Computed values

reidite-type hafnium orthosilicate
functional: RPBE
remark: doubtful: it includes the strain energy of another functional's geometry
formation energy from the elements: -2.89 eV per atom
lab value: HfSiO4 (hafnon (zircon structure), I41/amd): formation enthalpy -2050.6 kJ/mol (298 K, drop solution calorimetry)

Ba2TiRuO6 [P4/mmm]
functional: DFT (PBEsol)
remark: doubtful: it includes the strain energy of another functional's geometry
formation energy from the elements: -2.54 eV per atom

HfV5N6 [P-6m2]
functional: DFT (PBE)
remark: doubtful: it includes the strain energy of another functional's geometry
formation energy from the elements: -1.01 eV per atom

GeZrO4 [P21/c]
functional: DFT (PBEsol)
remark: doubtful: it includes the strain energy of another functional's geometry
formation energy from the elements: -2.54 eV per atom